Computed values

We ran PBEsol+SOC on LaCoNiAs2 [I-4m2] (-2% uniaxial strain along [001]) and found that its average DOS within approximately ±0.2 eV of the Fermi level is 0.850 states/eV per atom, its max. atomic spin moment ms is 0.410 μB and its largest single-atom μ_orb (magnitude) is 0.055 μB.
When triclinic InGaBi2O8 [P-1, No. 2] is calculated with TPSSh, the calculated bandgap is 0.58 eV.
We ran PET-OMat-S (machine-learned potential) on tetragonal NbAu2Zn3 [P4/mmm, No. 123] and found that its c44 is 56.55 GPa, its ν_VRH is 0.360, its polycrystalline longitudinal sound velocity is 3.842 km s⁻¹, its speed of sound (shear waves, polycrystal) is 1.798 km s⁻¹ and its ΘD (elastic) is 238.1 K.
We ran GGA-PBEsol on W2AgCuAl8 [P312] (remark: without LO-TO splitting) and found that its highest phonon wavenumber at q = 0 (without LO–TO splitting) is 380 cm^-1.
When cubic Sc3AlN4 [Pm-3m, No. 221] (at 6 GPa) is calculated with vdW-DF-C09, the calculated minimum direct band gap is 0.286 eV.
When Ge3Si5 [R3m] (+0.8% uniaxial strain along [0001]) is calculated with r2SCAN meta-GGA (remark: without LO-TO splitting), the highest phonon wavenumber at q = 0 (without LO–TO splitting) is 494 cm^-1.
We ran r2SCAN meta-GGA on rhombohedral Ca4As2HBr [R-3m, No. 166] and found that its enthalpy of formation is -1.40 eV/atom.
When SrCaBi2O6 [R3] (-1.5% biaxial strain in the (10-10) plane) is calculated with r2SCAN meta-GGA, the lowest zone-center optical phonon frequency (negative if imaginary) is 86.10 cm^-1, the orientationally averaged electronic relative permittivity εr,∞ is 4.585 and the direction-averaged n(0) is 2.141.